Ga2 P1 Sb1 (P3m1), P3m1 order with 38% unlike pairs; r²SCAN; ρ_calc: 4.969 g/cm3; avg. NN distance rNN: 2.451 Å; a-axis lattice constant: 4.086 Å; lattice parameter c: 27.01 Å
Ag3 Pt4 Sn1 (I4/mmm), +2.4% biaxial strain in the (110) plane, other dimensions held; PBEsol; elastic strain energy: 22.14 meV per atom; mean in-plane stress (negative in compression): 8.582 GPa
Fe1 O6 Pb2 Zn1 (R3), -1.5% uniaxial strain along [0001]; r²SCAN; density of states within about 0.2 eV of the Fermi energy: 0.187 states/eV per atom; spin polarisation in the vicinity of the Fermi level: -83.10 %; largest local magnetic moment (spin contribution): 3.976 μB; elastic strain energy: 1.329 meV per atom; uniaxial tensile stress (negative in compression): -2.014 GPa
Co3Ni (P-6m2), at 16 GPa; WC; net magnetization: 1.32 μB per atom
Hf2TiCrN4 (Pmm2); PBEsol; mean atomic volume: 10.3 Å^3/atom
Co3CuAl3 (R3m), -1.5% uniaxial strain along [0001]; r²SCAN (remark: doubtful); elastic strain energy: 2.445 meV per atom; uniaxial tensile stress (negative in compression): -4.203 GPa
Ni2 Se3 (R-3m); r²SCAN+rVV10 (remark: doubtful); lattice parameter c: 23.84 Å
Sc5IrIn4 (P4/mmm), +1% biaxial strain in the (001) plane; r²SCAN; calculated band-gap energy: 0.00 eV
Ag1 Ga1 Te2 (Amm2), -0.8% uniaxial strain along [010]; r²SCAN; maximum distance from Ga to its first-shell neighbors: 2.881 Å; average strain perpendicular to the loading direction: 0.305 %
N3 Y4 (R-3m), at 4 GPa; mTASK; density of states within about 0.2 eV of the Fermi energy: 0.233 states/eV per atom
Hf2 N4 Zr3 (P-3m1), +3% biaxial strain in the (0001) plane; SevenNet-l3i5 (machine-learned potential); mean atomic volume: 13.8 Å^3/atom
Cu2 In2 O2 S1 Se1 (P4mm); HSE06+D3(BJ) (remark: doubtful: it includes the strain energy of another functional's geometry); formation energy from the elements: -0.77 eV atom⁻¹